Simulation summary

Q: What does ensemble Monte Carlo (on r²SCAN's valleys corrected by HSE06) give for AgInSiSe4 (I-4) (bands: hse06, direction: fastest, kelvin: 300, field: 100, length: 50)?
A: The average electron velocity over the first 50 nm at 100 kV/cm is 2.31 10⁷ cm/s and the longitudinal electron mobility (∥ E, Monte Carlo) is 560 cm²/Vs.